Calculated properties

1. cubic CuIrMo6 (No. 200): DFT (r2SCAN) lattice constant a 4.930 Å
2. WRu3Si2 (P4/mmm), (101) surface, 11.0 Å film: hybrid DFT (HSE06) (remark: doubtful: it includes the strain energy of another functional's geometry) surface energy 2.97 J/m²
3. tetragonal NiIrSi (No. 129): DFT (r2SCAN) volume 12.3 Å³ per atom
4. Al3B4N7 (R3m), C substituting for N (site 2 of 7), 4.76% C: DFT (r2SCAN) net spin moment of the cell 1 μB, largest spin moment on one atom 0.337 μB
5. PdAuNiSn2 (P3m1), Pb substituting for Sn (next to 3 Ni and 3 Pd), 1 in 12: r2SCAN+SOC (remark: doubtful: it includes the strain energy of another functional's geometry) substitution energy 0.73 eV
6. orthorhombic VScO4 (No. 63), Ti incorporated on the vanadium sublattice, 1 in 6: DFT (r2SCAN) substitution energy 1.37 eV
7. trigonal Pt2HfS3Se3 (No. 156): HSE06+D3(BJ) theoretical widest gap near the Fermi level 0.797 eV, theoretical gap between filled and empty levels 0.797 eV
8. hexagonal Ni2PdCo (11-20) (No. 187), 7.7 Å film: SevenNet-0 (machine-learned potential) surface energy 1.71 J/m²
9. orthorhombic InTi3 (100) (No. 59), 11.8 Å film: MACE-MPA-0 (machine-learned potential) surface energy 1.48 J/m²
10. tetragonal PtTa4 (100) (No. 87), 3.5 Å film: hybrid DFT (HSE06) theoretical band gap 0.00 eV
11. orthorhombic ordered BaYSb0.5As0.5 (No. 63): DFT (r2SCAN) theoretical band gap 0.00 eV
12. ScV4Al8 (I4/mmm), neutral Al vacancy (12-fold site), 26-atom cell: DFT-PBEsol density of states within about 0.4 eV of the Fermi level 0.816 states/eV per atom
13. hexagonal OsHfAs (10-10) (No. 189), 16.9 Å film: hybrid DFT (HSE06) density of states within about 0.2 eV of the Fermi level 0.373 states/eV per atom
14. triclinic ordered ReS0.5Se0.5Te (No. 2), ultrathin sheet, 1 layer: r2SCAN+D3(BJ) mean distance to the nearest neighbour 2.480 Å, height between the outermost atoms 3.450 Å, lattice constant a 6.774 Å, lattice constant b 6.986 Å
15. rhombohedral Y3La2 (0001) (No. 166), 14.5 Å film: DFT (r2SCAN) work function 3.45 eV
16. VSn2TaTe8 (P2/m): vdW-DF-cx density of states within about 0.4 eV of the Fermi level 0.573 states/eV per atom, spin polarisation near the Fermi level 24.51 %, largest spin moment on one atom 1.500 μB